formula	symmetry	system	theory	result
TbO(NO3)	Aem2	-	r2SCAN+rVV10	ΔE_f -1.88 eV/atom
HfTi₅C₅	C2/m	neutral C vacancy	DFT (r2SCAN)	energy to create a vacancy of the most electronegative constituent 1.04 eV; M_tot(with vacancy) − M_tot(pristine) 0.00 μB